Calculated properties

When Cs2ThBr2Cl4 in C2/m is calculated with r2SCAN+rVV10, the n-type DOS effective mass is 18 m_e, the electron effective density of states (Nc) at 300 K is 2e+21 cm⁻³, the ΔE to next CB is 0.09 eV, the effective mass (holes) is 4.5 m_e, the hole density-of-states effective mass is 9.8 m_e and the hole effective density of states (Nv) at 300 K is 7.7e+20 cm⁻³. We ran r2SCAN on LaIrGaN in P4/nmm and found that its theoretical bandgap is 0.00 eV. We ran r2SCAN on LiRhP4O12 in C2/c and found that its ΔH_f is -2.13 eV per atom. When NiSnF6·6H2O in R-3 is calculated with r2SCAN+U+rVV10, the electron eff. mass (ab plane) is 0.74 m_e and the electron m* (∥ c) is 0.70 m_e.